First-principles data

Formula & System & Functional & Remark & Transition-state level on the energy profile, with the gas-phase reactant as zero [eV] \\
\hline
HCOOH(ads) → HCOO(ads) + H(ads) on acetylacetonate-covered Rh(111) (1.9 ligands/nm²) & 1.57 nm² cell, acac: acetylacetonate & rev-vdW-DF2 & this method missed its lab check on clean surfaces' barriers; any barrier to entering the layer is left out & -0.53 \\
Mo(CH2CHCHCH2)3* → Mo(CH2CHCHCH2)2(CH2CHCCH2)* + H* on Mo(110) precovered with 1.7 CH2CHCHCH2/nm² & slab area 1.75 × 10⁻¹⁴ cm² per cell & rev-vdW-DF2 & this method missed its lab check on clean surfaces' barriers; any barrier to entering the layer is left out & -3.15 \\
the reaction Ru(dmpd)2* → Ru(CH3C(CH)CHC(CH2)CH3)(dmpd)* + H* on Ru(0001) precovered with 0.6 dmpd per nm² & 1.59 nm² cell, dmpd: 2,4-dimethylpentadienyl & optB88-vdW//rev-vdW-DF2 & the same calculation in rev-vdW-DF2 missed its lab check on clean surfaces' barriers; any barrier to entering the layer is left out & -1.01 \\
the reaction HCOOH* → CHOH* + O* on Ir(211) precovered with 1.6 (Cp) per nm² & 1.82 nm² cell & optB88-vdW//rev-vdW-DF2 & the same calculation in rev-vdW-DF2 missed its lab check on clean surfaces' barriers; any barrier to entering the layer is left out & -0.49 \\
HI* → H* + I* on NiSi(111) (Ni/Si-terminated) with 6.0 I/nm² preadsorbed & slab area 1.16 × 10⁻¹⁴ cm² per cell & rev-vdW-DF2 & this method missed its lab check on clean surfaces' barriers & 0.44 \\
elementary step Si2Cl6* → SiCl2SiCl3* + Cl* over Co/Si-terminated CoSi(100) with 20.5 Co adatoms per nm² & slab area 1.17 × 10⁻¹⁴ cm² per cell & RPBE//rev-vdW-DF2 & further bonds break past the saddle & 1.22 \\